Q: What does HSE06 give for an O dangling bond (backed by one Si) with added CH3 near the interface of SiO2 on the polar faces of 4H-SiC (3.3 Å into the amorphous SiO2 from interface 1, the Si face, (0001), of 4H-SiC against SiO2) (remark: one site in one model)?
A: The M_tot (spin) for charge state +1 is 1 μ_B and the largest atomic Hirshfeld spin population, on C, charge state +1 is 0.63 μ_B.

Task: estimate the HSE06 result for a near-interface carbon interstitial in Al2O3/4H-SiC(0001) (3.1 Å into the amorphous Al2O3 from interface 1, the Si face, (0001), of 4H-SiC against Al2O3, bonded to 1 Al + 2 O at charge +2, bonded to 4 Al at charge -4) (remark: one site in one model; its depth differs with its charge).
Answer: M_tot (spin) for charge state -2 0.00 μ_B, nearest-neighbour distance of the C atom (C–O), q = -2 1.627 angstrom and IAO atomic charge of C for the defect in charge state -2 -0.82 e

Q: What does HSE06 give for a Ge vacancy near the interface of SiO2 on Si0.75Ge0.25(110) strained to Si (6.8 Å into the Si0.75Ge0.25 from interface 1, at a site bonded to 1 Ge + 3 Si) (remark: one site in one model)?
A: The M_tot (spin) for charge state -1 is 1 μ_B, the d_min(Si–Si) across the vacancy, q = -1 is 2.69 angstrom and the largest atomic Hirshfeld spin population, on Si, charge state -1 is 0.33 μ_B.

Q: What does HSE06 give for near-interfacial nitrogen vacancy in the Si3N4/GaN(1-100) system (z = 1.3 Å into a-Si3N4 (z = 0 at interface 2), bonding neighbors: 3 Si) (remark: one site in one model)?
A: The M_tot (spin) for charge state -1 is 0.00 μ_B and the d_min(Si–Si) across the vacancy, q = -1 is 2.61 angstrom.